Task: estimate the HSE06 ΔSCF on r2SCAN+rVV10 geometries result for an F atom (bonded to Mo; F-Mo 1.83 Å; one of 2 alike) of intact adsorbed MoF6 on hydroxylated (001) surface of anatase TiO₂ with 4.7 terminal OH groups per nm² (coverage 0.78 per nm²) (remark: not checked against measurements; the real surface's full reconstruction is left out; at best metastable, as a reacted form is lower).
Answer: core-level F 1s binding-energy shift (relative to F bonded to Mo in gaseous MoF6) -2.03 eV